Within r2SCAN, Cd at the Si position (Cd_Si) (6-fold site) in Ba1 O9 Si4 (space group P-6c2, hexagonal) (on 1 of 8 sublattice sites) is found to have a net spin magnetization integrated over the cell of 2 μ_B and a maximum spin magnetic moment on a single atom of 0.223 μ_B.

Within LDA (VWN), H1 Mg2 N1 (space group Fd-3m, cubic) (remark: doubtful) is found to have a directional harmonic mean hole mass ⟨1/mh*⟩⁻¹ of 1.226 m0.